| formula | symmetry | method | average volume per atom [Å3/atom] |
|---|---|---|---|
| ordered GeTe0.5Se0.5 | P6_3mc | r2SCAN+rVV10 | 26.0 |
| Ba2BeSb2 | Ibam | r2SCAN+rVV10 | 33.8 |